First-principles data

[DFT (r2SCAN)] KCu2PO4 (No. 121): hole mass (harmonic mean over directions) = 1.871 m_e
[AK13] CsInS2 (No. 166), on the lattice of CsScS2: hole mass (harmonic mean over directions) = 0.977 m_e
[DFT (PBEsol)] BaCaNH (No. 186), -1.2% uniaxial strain along [0001]: hole mass (harmonic mean over directions) = 1.776 m_e, energy relative to the unstrained cell = 0.710 meV/atom, uniaxial stress, positive in tension = -0.906 GPa
[WC] ordered PbHgSe0.5Te1.5 (No. 115): hole mass (harmonic mean over directions) = 0.399 m_e
[HLE17] In2GaSe2S (No. 156), at 1 GPa: hole mass (harmonic mean over directions) = 0.374 m_e
[DFT (r2SCAN)] ScCsTe2O8 (P-3m1), on the lattice of ScCsSe2O8 (remark: doubtful): hole mass (harmonic mean over directions) = 2.949 m_e
[rMS-RPBEl] ordered RbTe0.75Se0.25 (No. 6), +1.5% biaxial strain in the (001) plane: hole mass (harmonic mean over directions) = 0.768 m_e
[DFT (r2SCAN)] sodium lanthanum titanate (No. 123) (remark: doubtful): hole mass (harmonic mean over directions) = 1.231 m_e
[DFT-LDA] carbon disulfide (No. 64), at 4 GPa: hole mass (harmonic mean over directions) = 0.678 m_e, shear modulus (Hill average) = 11.81 GPa, Young's modulus (Hill average) = 31.54 GPa, Poisson's ratio (Hill average) = 0.335
[DFT (PBEsol)] Mg4Zn2S3Te3 (No. 156): hole mass (harmonic mean over directions) = 0.361 m_e, shear modulus (Hill average) = 17.61 GPa, Young's modulus (Hill average) = 47.21 GPa, elastic constant C11 = 82.28 GPa, elastic constant C12 = 37.91 GPa
[PBEsol+D3] La4SeS3O4 (No. 8), at 6 GPa (remark: doubtful): hole mass (harmonic mean over directions) = 0.868 m_e
[DFT-LDA] tungsten oxytetrabromide (No. 79), -1.5% biaxial strain in the (001) plane (remark: doubtful): hole mass (harmonic mean over directions) = 0.395 m_e, energy relative to the unstrained cell = 1.828 meV/atom, mean in-plane stress, positive in tension = -0.874 GPa
[DFT (r2SCAN)] Ga2AlSb2P (No. 44): hole mass (harmonic mean over directions) = 0.160 m_e, shear modulus (Hill average) = 39.86 GPa, Young's modulus (Hill average) = 99.03 GPa, Poisson's ratio (Hill average) = 0.242, Vickers hardness (empirical estimate) = 6.019 GPa
[DFT (PBEsol)] orthorhombic ZnGeN2 (Pna21), +1% uniaxial strain along [001]: hole mass (harmonic mean over directions) = 0.490 m_e, energy relative to the unstrained cell = 1.122 meV/atom, uniaxial stress, positive in tension = 3.315 GPa
[DFT (r2SCAN)] Ga6AlPSb6 (Imm2): hole mass (harmonic mean over directions) = 0.195 m_e
[DFT (PBEsol)] Sr3GeO (Pnma): hole mass (harmonic mean over directions) = 0.132 m_e
[DFT (r2SCAN)] ZrSnSi2O8 (No. 82), -3% biaxial strain in the (001) plane (remark: doubtful): hole mass (harmonic mean over directions) = 1.752 m_e
[rev-vdW-DF2] BrI (Cmcm), -1% biaxial strain in the (001) plane (remark: doubtful: it relaxed to a cell whose proportions differ from the given one's by over 8%): hole mass (harmonic mean over directions) = 2.486 m_e, energy relative to the unstrained cell = 0.518 meV/atom, mean in-plane stress, positive in tension = -0.145 GPa
[DFT (r2SCAN)] magnesium tungstate (No. 88) (remark: doubtful): hole mass (harmonic mean over directions) = 1.866 m_e
[DFT (PBEsol)] Ga2SeSTe (No. 9), +4.5% shear strain between [010] and [001]: hole mass (harmonic mean over directions) = 0.409 m_e, median energy of the optical transitions = 4.681 eV, energy relative to the unstrained cell = 3.356 meV/atom, shear stress = 0.895 GPa
[EV93] InGa3Al4N8 (P3m1), +0.75% uniaxial strain along [0001]: hole mass (harmonic mean over directions) = 0.839 m_e
[DFT (PBEsol)] NaAgI6 (No. 2) (remark: doubtful): hole mass (harmonic mean over directions) = 0.254 m_e
[N12] Au2ZnSiS4 (No. 7): hole mass (harmonic mean over directions) = 0.878 m_e
[DFT (r2SCAN)] lead zirconate (No. 11), +1.2% uniaxial strain along [010] (remark: doubtful): hole mass (harmonic mean over directions) = 1.062 m_e
[mBEEF] polar orthorhombic zirconia, +3% shear strain between [010] and [100]: hole mass (harmonic mean over directions) = 2.133 m_e
[DFT (PBEsol)] NaLi2LuP2 (P-3m1): hole mass (harmonic mean over directions) = 0.288 m_e, shear modulus (Hill average) = 44.74 GPa, Young's modulus (Hill average) = 99.14 GPa, elastic constant C11 = 140.2 GPa, elastic constant C12 = 24.87 GPa
[LAK] Mg2LuSbO6 (R3) (remark: doubtful: the cell isn't fully relaxed): hole mass (harmonic mean over directions) = 2.766 m_e
[SCAN+rVV10] RbNa2VO4 (I-42m) (remark: doubtful): hole mass (harmonic mean over directions) = 3.447 m_e
[r²SCAN+rVV10] C3H3BrN2O3 (No. 11), +0.5% biaxial strain in the (001) plane (remark: doubtful): hole mass (harmonic mean over directions) = 2.716 m_e
[DFT (r2SCAN)] SrBa2Te3 (No. 164), on the lattice of SrPb2Te3: hole mass (harmonic mean over directions) = 0.356 m_e
[DFT (PBEsol)] Y6WO12 (No. 148), +2% uniaxial strain along [0001], other dimensions held: hole mass (harmonic mean over directions) = 2.163 m_e, energy relative to the unstrained cell = 3.897 meV/atom, uniaxial stress, positive in tension = 4.900 GPa
[DFT (r2SCAN)] BaRhO6I (No. 149) (remark: doubtful: two programs disagree under PBEsol): hole mass (harmonic mean over directions) = 4.226 m_e